Calculated properties

Compound  Space group  System  Functional  Remark  Conduction band minimum below the vacuum level [eV]
BiSbTe3  C2/m  sheet, 2 layers  DFT (LDA)  -  4.7
wurtzite BP  P63mc  (10-10) surface, 11.0 Å film  rSCAN  -  4.5
MoSSe  No. 186  free-standing 2D crystal, thickness 1 layer  HSE06@PBE  doubtful  3.9
Sn<sub>3</sub>CGe<sub>2</sub>(11-20) slab  No. 156  8.3 Å slab  PBE+rVV10L  -  4.2
MgZrO3  R3c  (11-20) surface, 10.7 Å film  DFT-PBEsol  -  2.6
InAlO3  Cc  (010) surface, 9.2 Å film  DFT-PBE  -  4.5
GaAsP<sub>2</sub>Se<sub>6</sub>  No. 146  free-standing 2D crystal, thickness 1 layer  PBE+rVV10L  -  4.3
Mg5ZnO6  P31m  (10-10) surface, 5.0 Å film  DFT-PBE  -  2.8
Cd3ZnTe4  Cm  (010) surface, 11.3 Å film  revPBE+D3(BJ)  -  3.5
2H-Si(11-20) slab  -  H-terminated 11.4 Å slab  PW91  -  3.5
CdHg<sub>2</sub>SeTe<sub>2</sub>(11-20) slab  No. 156  9.2 Å slab  hybrid DFT (HSE06)  -  4.1
InP  -  slab model of the (110) surface, around 10 angstroms thick, outermost phosphorus swapped out for antimony  AM05  -  3.9
CdHg<sub>2</sub>Te<sub>3</sub>(11-20) slab  No. 156  4.6 Å slab  DFT-PBEsol  -  3.6
HfSnO4  P21/c  (010) surface, 4.8 Å film  DFT-PBE  -  5.2
MgZnO2  P3m1  (11-20) surface, 8.2 Å film  hybrid DFT (HSE06)  -  3.1
ZrSnS<sub>4</sub>  No. 10  free-standing 2D crystal, 4 layers thick  optB86b-vdW  -  6.6
Sc<sub>3</sub>Sb<sub>3</sub>Se<sub>2</sub>STe<sub>6</sub>  -  free-standing 2D crystal  DFT (r2SCAN)  doubtful  3.2
PbSiCS  No. 160  free-standing 2D crystal, thickness 1 layer  revPBE+D3(BJ)+SOC  doubtful  3.7
ordered Ga<sub>0.5</sub>Al<sub>0.5</sub>N(11-20) slab  No. 166  5.9 Å slab  DFT-PBEsol  -  4.6
HfSn<sub>3</sub>S<sub>8</sub>  -  free-standing 2D crystal  DFT (r2SCAN)  -  5.8
Li<sub>2</sub>GeO<sub>3</sub>(1 0 0) slab  No. 36  9.6 Å slab  DFT-PBE  -  2.3
KCu<sub>3</sub>S<sub>2</sub>(1 0 0) slab  No. 12  13.2 Å slab  PBE+D3  -  3.1
SrCaSbI(1 1 0) slab  No. 123  13.2 Å slab  HSE06+D4  -  2.9
MoSeTe  No. 186  free-standing 2D crystal, 3 layers thick  HSE06@PBE  doubtful: the step to a band edge, which was taken from another method's bands, may not hold here  4.9